Computed values

Formula; Space group; Method; Formation energy from the elements [eV per atom]
monoclinic Ag₇NiAl₇HfTe₁₆; P2; HSEsol; -0.43
monoclinic Mg₂HfTiN₄; P2/m; r2SCAN+rVV10; -1.66
monoclinic InAlS₃; Cc; hybrid DFT (HSE06); -0.92
orthorhombic MnUO₄ (manganese monouranate); Cmmm; DFT (r2SCAN); -2.89
monoclinic KAgZnSiO₄; Pc; hybrid DFT (HSE06); -1.83
tetragonal LiBaAl₃N₄; I4₁/a; DFT (r2SCAN); -1.29
tetragonal Ni₅AlP; P4/mmm; DFT (r2SCAN); -0.54
Cs3Mg2Cl7; I4/mmm; DFT (r2SCAN); -2.27
WNi6Ge; P4/mmm; DFT (r2SCAN); -0.10
NbAsO4; P21/c; r2SCAN+D3; -2.22
Pt2Nb4N3; R-3m; DFT (r2SCAN); -1.02
cubic Ta₃WNi₂N; Fd3̄m; DFT (r2SCAN); -0.62